DFT results

Formula  Space group  System  Method  Remark  Result
Ni$_6$Nb$_2$Ta$_5$  -  thin film exposing the (10$\bar{1}$1) face, thickness ≈ 8 Å, indices referred to the ordered cell, Ti substituted for the outermost Nb  PBEsol  -  calculated band gap E$_g$ 0.0 eV
Ni$_5$Pt$_2$Co$_2$  C2/m  -  BLYP  -  total magnetic moment per atom 0.8 Bohr magnetons per atom
Al$_5$Fe  I4/mcm  neutral Al-on-Fe antisite defect (AlFe), 24-site supercell, μ_Al at the Al-rich limit  PBEsol  -  energy of formation 0.7 eV
ordered Hf$_{0.5}$Zr$_{0.5}$O$_2$  I4$_1$/a  neutral Hf vacancy (VHf), cell size N$_{atoms}$ = 24  PBEsol  -  average outward displacement of the defect's nearest neighbors 0.282 Å; largest displacement of a host atom 0.376 Å
Mg$_2$Ge$_2$Se$_3$Te$_3$  Cm  -  r2SCAN+rVV10  doubtful: it includes the strain energy of another functional's geometry  enthalpy of formation -0.4 eV/atom
TiAg$_2$MgS$_4$  I$\bar{4}$  P substituting for S (PS), sublattice concentration 1/16  LDA  doubtful: it includes the strain energy of another functional's geometry  energy of substitution 2.5 eV
MnMoSc$_2$  P4mm  -  HSE06  -  average DOS within approximately ±0.2 eV of the Fermi level 0.509 states/eV per atom; mean magnitude of the group velocity on the Fermi surface 2.877 10⁵ m/s
Ni$_3$Pt$_2$Fe$_3$  Pmmm  neutral Fe-on-Ni antisite defect (FeNi) (next to 4 Fe, 4 Ni and 4 Pt), 32-atom simulation cell, with respect to the elemental phases  r²SCAN  -  energy of formation 0.0 eV